Formula & Symmetry & Theory & Shear modulus (Hill average) [GPa] & Young's modulus (Hill average) [GPa] & Highest zone-centre vibration of the computed cell [cm⁻¹] & Poisson's ratio (Hill average) & Longitudinal speed of sound in a polycrystal [km/s] & Transverse speed of sound in a polycrystal [km/s] \\
\hline
VCoSe3 & P2_1/m & MACE-MPA-0 (machine-learned potential) & 33.74 & 84.06 & 267.4 & 0.246 & 3.982 & 2.312 \\